| formula | symmetry | case | functional | remark | surface energy [J m⁻²] |
|---|---|---|---|---|---|
| (0001)-oriented Co₂Ga₂Sn surface | P3̄m1, trigonal | slab thickness = 9.7 Å | r²SCAN+rVV10 | - | 1.81 |
| (110)-oriented Fe₂InNb surface | Fm3̄m, cubic | slab thickness = 4.3 Å | DFT (LDA) | doubtful: it includes the strain energy of another functional's geometry | 2.41 |